First-principles data

Task: estimate the DD-RSH-CAM result for a W_Si center in CN₄Si₂ in Aea2.
Answer: r_min(W–N), charge state q = -1 2.01 Å, magnitude of the W displacement from its lattice site for defect charge -1 0.43 Å, r_min(W–N), charge state q = -3 1.78 Å, magnitude of the W displacement from its lattice site for defect charge -3 0.87 Å, r_min(W–N), charge state q = -4 1.78 Å and magnitude of the W displacement from its lattice site for defect charge -4 0.93 Å